First-principles data

DFT-PBEsol predicts that Tl2VF6 [Fm-3m] (+1.6% uniaxial strain along [111]) has a spin polarization near the Fermi level of 100 %, a maximum spin magnetic moment on a single atom of 0.832 μ_B, an E_strain of 0.222 meV per atom and a longitudinal stress in uniaxial tension (+) or compression (−) of 0.256 GPa. PET-OMAD-S (machine-learned potential) gives hexagonal Ti4GaSn [P-6m2, hexagonal] (biaxially strained by -1.5% in the (11-20) plane) an E_strain of 4.989 meV per atom and an avg. in-plane stress (+ = tension) of -3.280 GPa.